Compound; Symmetry; Functional; Result
orthorhombic NpBr2Cl2; Cmmm; r²SCAN+rVV10; sizes of spin moments (with spin-orbit coupling, Np) 2.79 μB
monoclinic Pd3In2Sb2; P21/c; r²SCAN; "mean Bader charge (Pd) -0.61 e; mean Bader charge (In) 0.65 e; mean Bader charge (Sb) 0.26 e"